First-principles data

Ge3Si3N8 (space group P-6), Al_Si defect, substituted fraction x = 1/6 by DFT (PBEsol) (remark: doubtful: the moment doesn't fit the electron count, so bands are partly filled on this k-mesh) → total spin moment per cell 0.852 μB, largest local magnetic moment (spin contribution) 0.132 μB